Calculated properties

LaZnN [P42/mmc] was studied in rSCAN (remark: doubtful: it includes the strain energy of another functional's geometry), where its energy of formation equals -0.67 eV per atom.
YScV2O8 [I-4] (-0.75% biaxial strain in the (001) plane) was studied in MS-PBEl, where its energy relative to the unstrained cell equals 1.374 meV/atom and its mean in-plane stress, positive in tension equals -2.170 GPa.